First-principles data

At the optB88-vdW//rev-vdW-DF2 level, the reaction CH3CH2CH* → CH3CH2C* + H* on Si-terminated TaSi2(10-12) (remark: not checked against measurements) shows a reaction energy E_rxn, non-interacting separate adsorbates of -0.24 eV.

According to LAK, interstitial H in a stack of amorphous Al2O3 between Pt(111) electrodes (1.1 Å from the electrode's outer plane at interface 1, 9.9×10¹³ per cm²) (remark: one site in one model; run without spin; only its sign was checked against measurements) has a shift in electron barrier height (positive if the EWF increases) of -0.01 eV.

According to RPBE//rev-vdW-DF2, the surface reaction cyclo[C(C)CCHCHCHCH](a) → CCHCHCHCHCC(a) on the Mo(110) facet (remark: not checked against measurements) has a reaction energy E_rxn, non-interacting separate adsorbates of -0.73 eV.

At the RPBE//rev-vdW-DF2 level, SiH2OCH(CH2N(CH3)2)(CH3)* → SiHOCH(CH2N(CH3)2)(CH3)* + H* on the Ni(111) surface shows an ETS − EIS, with the adsorbed reactant as initial state of 0.04 eV.